## adsorbate-free Cu(111), C atom (bonded to H and 2 C; one of 4 alike) of intact adsorbed benzotriazole, coverage 1.14 per nm²
RPBE ΔSCF on r2SCAN+rVV10 geometries results
remark: its lab check passed, but had no case like this
E_B(C 1s) (E_F = 0, calibrated to one experimental line): 284.45 eV

## Si(100)-p(2×2) (clean, buckled dimers), C atom (bonded to H and 2 C, and to Si of the surface) of intact adsorbed Pt(MeCp)Me3, coverage 0.85 per nm²
PBEsol ΔSCF on r2SCAN+rVV10 geometries results
remark: its lab check passed, but had no case like this; partly dissociated, with a bond stretched by over 18%; at best metastable, as a reacted form is lower
binding energy E_b of the carbon 1s level with respect to the vacuum level of the surface without adsorbates (calibrated to one measured line): 289.56 eV

## a-Al₂O₃ with OH coverage of 7.2 nm⁻², C atom (in C3H7Cl2Si; bonded to 3 H and C) of reacted Si(nPr)Cl3 (split into C3H7Cl2Si (on O) and Cl (with no bond to the surface)), coverage 0.90 per nm²
HSE06 ΔSCF on r2SCAN+rVV10 geometries results
remark: its lab check passed, but had no case like this; one small patch, and a learned potential made the glass; the surface is metastable, as it has a lower form; other products may be lower
binding energy E_b of the carbon 1s level with respect to the vacuum level of the surface without adsorbates (calibrated to one measured line): 289.87 eV

## α-cristobalite SiO2(101) with 4.9 single silanols per nm², C atom (in C5H14InO; bonded to 3 H and C; one of 2 alike) of reacted InMe2(OiPr) (turned into C5H14InO (with H from the slab, on O)), coverage 0.61 per nm²
HSE06 ΔSCF on r2SCAN+rVV10 geometries results
remark: its lab check passed, but had no case like this; other products may be lower
binding energy E_b of the carbon 1s level with respect to the vacuum level of the surface without adsorbates (calibrated to one measured line): 290.72 eV

## orthorhombic Hf₀.₅Zr₀.₅O₂ sandwiched between two TiN(111) electrodes with 5.6 extra O/nm², added C atom (bonded to 3 Ti at 2.08 to 2.21 Å and 2 Hf at 2.12 to 2.24 Å; 1.4 Å outside the electrode's outer plane that the polarization points towards) at C on O's site (1.4 Å outside the electrode's outer plane that the polarization points towards) in a stack
LAK ΔSCF on r2SCAN geometries results
remark: atoms' shifts narrowly missed their lab check; one small model of the interface; the oxide has a head-to-head domain wall; the oxide's binding energies are probably too high
E_B(C 1s) relative to E_F, calibrated to one measured peak: 282.10 eV

## bare TiN(100), C atom (bonded to F and 2 C; one of 2 alike) of intact adsorbed hexafluorobutadiene, coverage 0.86 per nm²
PBEsol ΔSCF on r2SCAN+rVV10 geometries results
remark: its lab check passed, but had no case like this; partly dissociated, with a bond stretched by over 18%; at best metastable, as a reacted form is lower
E_B(C 1s) (E_F = 0, calibrated to one experimental line): 286.49 eV

## Ru(0001) surface with a 1/4 ML p(2×2) oxygen adlayer in hcp hollow sites, C atom (in C3H9AlN; bonded to 3 H and N; one of 3 alike) of reacted AlH3(NMe3) (split into C3H11AlN (on O and Ru) and H (on Ru)), coverage 0.99 per nm²
r2SCAN ΔSCF on r2SCAN+rVV10 geometries results
remark: its lab check passed, but had no case like this; other products may be lower; the hole is probably overscreened in this small cell
E_B(C 1s) (E_F = 0, calibrated to one experimental line): 287.27 eV

## NH₂- and NH-covered beta-phase Si₃N₄(0001) (6.0 and 6.0 per nm², respectively), C atom (in C13H17HfO; bonded to 3 H and O) of the adsorbed product of the step N-H* + Hf(MeCp)2Me(OMe) → N-Hf(MeCp)2(OMe)* + CH4, coverage 0.67 per nm²
PBEsol ΔSCF on r2SCAN+rVV10 geometries results
remark: its lab check passed, but had no case like this; the product may have lower forms
binding energy E_b of the carbon 1s level with respect to the vacuum level of the surface without adsorbates (calibrated to one measured line): 290.77 eV

## hydroxylated monoclinic HfO2(-111), with 2.3 terminal OH and 2.3 bridging OH per nm², C atom (bonded to 3 H and C; one of 2 alike) of intact adsorbed acetone, coverage 0.76 per nm²
PBEsol ΔSCF on r2SCAN+rVV10 geometries results
remark: its lab check passed, but had no case like this; a bond of the surface opens
binding energy E_b of the carbon 1s level with respect to the vacuum level of the surface without adsorbates (calibrated to one measured line): 289.92 eV

## bare Mo(110), C atom (in CO; bonded to O, and to 3 Mo of the surface; one of 2 alike) of the adsorbed product of the step W(CO)5* → W(CO)4* + CO* (earlier: W(CO)6 dissociates at its bond to CO), coverage 0.89 per nm²
RPBE ΔSCF on r2SCAN+rVV10 geometries results
remark: its lab check passed, but had no case like this; the product may have lower forms
E_B(C 1s) (E_F = 0, calibrated to one experimental line): 284.72 eV

## bare NiAl(110), C atom (bonded to 2 O and C, and to Ni of the surface) of intact adsorbed CF3COOH, coverage 1.08 per nm²
PBEsol ΔSCF on r2SCAN+rVV10 geometries results
remark: its lab check passed, but had no case like this
E_B(C 1s) (E_F = 0, calibrated to one experimental line): 286.77 eV

## pristine am-InGaZnO₄ surface, C atom (bonded to 2 H, C and Ga; one of 2 alike) of intact adsorbed GaEt3, coverage 0.86 per nm²
r2SCAN ΔSCF on r2SCAN+rVV10 geometries results
remark: its lab check passed, but had no case like this; one small patch, and a learned potential made the glass; partly dissociated, with a bond stretched by over 18%; at best metastable, as a reacted form is lower
binding energy E_b of the carbon 1s level with respect to the vacuum level of the surface without adsorbates (calibrated to one measured line): 289.59 eV